At the hybrid DFT (HSE06) level, Sr2Y2O4IBr in P4mm (2 + 2 superlattice) shows a ΔEf of -2.98 eV atom⁻¹.
At the DFT (PBEsol) level, Hf2Ge in I4/mcm shows a ΔEf of -0.72 eV atom⁻¹.
According to DFT (r2SCAN), orthorhombic C2HfSi in Pmc21 (remark: doubtful) has a ΔEf of -0.31 eV atom⁻¹.
According to DFT (PBEsol), monoclinic B2CrV in C2/m (4/4 superlattice) has a ΔEf of -0.74 eV atom⁻¹.
According to DFT (PBEsol), ZrHfSi2 in Pmn21 has a ΔEf of -0.96 eV atom⁻¹.
According to DFT (r2SCAN), monoclinic Br2CsF4HfRb in Cm (1/1 superlattice) has a ΔEf of -3.16 eV atom⁻¹.
At the DFT-LDA level, monoclinic AsInK in C2/m (remark: doubtful: it includes the strain energy of another functional's geometry) shows a ΔEf of -0.48 eV atom⁻¹.
At the hybrid DFT (HSE06) level, tetragonal Fr2H2Pt in I4/mmm shows a ΔEf of -0.30 eV atom⁻¹.
At the hybrid DFT (HSE06) level, trigonal Ir3Si2 in P-3m1 (remark: doubtful: it includes the strain energy of another functional's geometry) shows a ΔEf of -0.82 eV atom⁻¹.
According to WC, tetragonal HgSnSr2 in P4/mmm (remark: doubtful: it includes the strain energy of another functional's geometry) has a ΔEf of -0.70 eV atom⁻¹.
According to DFT (r2SCAN), tetragonal Al3Ru2 in I4/mmm has a ΔEf of -0.77 eV atom⁻¹.
According to DFT (r2SCAN), orthorhombic CoCuFeNi in Pmm2 (1/1 superlattice) (remark: doubtful: it includes the strain energy of another functional's geometry) has a ΔEf of 0.06 eV atom⁻¹.